{"formula": "amorphous InGaZnO4", "case": "metal atom (of those within 4 Å) whose 1s level changes most at interstitial H (charge +1)", "xc": "LAK ΔSCF on r2SCAN geometries", "remark": "not checked against measurements; a learned potential made the glass; without the cell's charged background, about 0.2 eV higher per unit of positive charge; some sites aren't minima in HSE06; some sites include a lasting rearrangement of the glass", "average Zn 2p binding energy shift for 27 sites occupied by Zn, with respect to the Zn average in the defect-free film [eV]": 0.14, "lowest Zn 2p binding energy shift among 27 Zn sites with respect to the Zn average in the defect-free film [eV]": -0.45, "Zn 2p binding energy minus its mean over Zn atoms in the defect-free film, highest of 27 sites where the atom in question is Zn [eV]": 0.70, "mean Zn 2p core-level binding-energy shift over the 9 sites bonded to 5 O (relative to the Zn mean in the defect-free film) [eV]": 0.09}